Simulation summary

W3Pt11 in Pm, No. 6 by r2SCAN => density of states N(E) averaged over approximately EF ± 0.4 eV 0.667 states/eV per atom
Ba2SrCa in F-43m, No. 216 by r²SCAN-L (remark: doubtful) => mean Fermi speed 1.946 10⁵ m/s
Ni6Co8AlRu in I4/mmm, No. 139 by LDA => density of states N(E) averaged over approximately EF ± 0.4 eV 1.340 states/eV per atom, spin polarization around the Fermi energy -42.86 %, largest local spin magnetic moment μ_spin 1.341 Bohr magnetons
Pt12GaSn3 in P4/mmm, neutral Pt vacancy (site 5 of 5), 32-atom cell, from the pure elements by PBEsol => formation energy 0.69 eV
V4Cr3Ru in Pmmm, No. 47, neutral vanadium vacancy defect (Va_V) (next to 6 Cr, 2 Ru and 6 V), 32-site supercell, all Δμ = 0 relative to the elemental phases by HSE06 (remark: doubtful: it includes the strain energy of another functional's geometry) => formation energy 4.58 eV
Ta7NbC4 in P3m1, No. 156 by r²SCAN+SOC => formation energy -0.73 eV atom⁻¹
Zr4GaSb in P4/mcc, No. 124, mercury substitutional on gallium (Hg_Ga), substituted fraction x = 1/4 by r2SCAN => substitution energy E_sub 1.41 eV
HfSnS2Te2 in P2/m, No. 10, 2D slab, 1-layer by rev-vdW-DF2 (remark: doubtful) => workfunction 5.62 eV
In3GaAs2Sb2 in C2, No. 5 by r2SCAN => unit-cell parameter a 13.82 Å, b lattice parameter 6.237 Å, unit-cell edge length c 6.231 Å
Y2PTe in R-3m, No. 166, (11-20) surface, t_film = 4.1 Å by r²SCAN+SOC (remark: doubtful) => density of states N(E) averaged over approximately EF ± 0.2 eV 0.831 states/eV per atom
Au2In3 in P-3m1 by SevenNet-0 (machine-learned potential) => formation energy -0.20 eV atom⁻¹
PtV2Te6, neutral tellurium vacancy defect (Va_Te) (next to 1 Pt and 2 V) in a sheet, calculated in a cell of 27 atoms by HSE06 => density of states N(E) averaged over approximately EF ± 0.4 eV 0.186 states/eV per atom, spin polarization around the Fermi energy 9.48 %, largest local spin magnetic moment μ_spin 2.069 Bohr magnetons
CsK3Mg2Pb2 in Pm by HSE06 => calculated HOMO-LUMO gap 0.122 eV
Ta2GaC MAX phase in P63/mmc, No. 194 by PBEsol => density of states N(E) averaged over approximately EF ± 0.4 eV 0.353 states/eV per atom
Hf2SeTe3 in Pm, No. 6, 2D slab, 2L by LDA => density of states N(E) averaged over approximately EF ± 0.2 eV 0.179 states/eV per atom
TaMo3SSe7 in P3m1, No. 156, neutral molybdenum vacancy defect (Vac_Mo) (site 2 of 3), 36-site supercell, all Δμ = 0 relative to the elemental phases by rev-vdW-DF2 => formation energy 5.27 eV